crystal, symmetry, system, functional, remark, result, observed
lithium zirconate, Cmmm, -, rigid-ion Morse (force field), -, lowest zone-center optical phonon frequency (negative if imaginary) 174.2 cm^-1, -
Ti4PtLi, P4/mmm, -2.4% biaxial strain in the (110) plane, r2SCAN+SOC, -, density of electronic states g(E) within roughly 0.2 eV on either side of the Fermi level 0.535 states/eV per atom; total energy per atom referenced to zero strain 8.838 meV/atom; average of the two in-plane principal stresses (tension taken as positive) -3.672 GPa, -
Sr2OPo, P4/nmm, -, PBEsol, -, orientationally averaged effective hole mass (harmonic average) 0.503 m₀; modulus of rigidity (Hill average) 21.01 GPa; modulus of elasticity (Hill average) 54.45 GPa; C11 74.30 GPa; C12 57.49 GPa, -
BaGa2Sb, P4mm, -, AM05, -, density of electronic states g(E) within roughly 0.2 eV on either side of the Fermi level 0.343 states/eV per atom; average Fermi velocity 4.967 10⁵ m/s; polarization-averaged intraband plasma energy 3.022 eV; Drude ħω_p (ab-plane component) 3.640 eV; Drude plasma energy ħω_p along the c axis 0.942 eV; direction-averaged resistivity scaling figure of merit (ρ0λ) 33.21 10⁻¹⁶ Ω m², -
KTlPb2Cl6, R3, "+3% biaxial strain in the (10-10) plane, other dimensions held", PBEsol, without LO-TO splitting, highest-frequency Γ mode without LO–TO splitting 221 cm^-1, -
BaSrB2S5, P1, -, TASK, doubtful, electron effective mass 1.94 m₀, -
MgY2SiO6, I4/m, -, HSE06, -, computed electronic band gap 5.25 eV, -
Zr2Co2Ag, Immm, -, AM05, -, net spin moment 0.08 Bohr magnetons per atom, -
NbMoN, P4/nmm, -2% biaxial strain in the (001) plane, r2SCAN+rVV10, -, density of electronic states g(E) within roughly 0.2 eV on either side of the Fermi level 0.261 states/eV per atom; total energy per atom referenced to zero strain 22.23 meV/atom; average of the two in-plane principal stresses (tension taken as positive) -14.66 GPa, -
Hg2Zn4SeTe5, P3m1, -, r2SCAN, -, a-axis lattice constant 4.369 Å; lattice constant c 21.63 Å; theoretical density 6.406 g/cm^3; mean nearest-neighbor separation 2.635 Å, -
cadmium germanium phosphide chalcopyrite, -, -, HSE06, -, computed electronic band gap 1.67 eV, "band gap = 1.72 eV (chalcopyrite, 298 K, direct)"
CuInPbTe3Se, P1, on the lattice of CuInSnTe3Se, LDA, -, density of electronic states g(E) within roughly 0.2 eV on either side of the Fermi level 0.193 states/eV per atom, -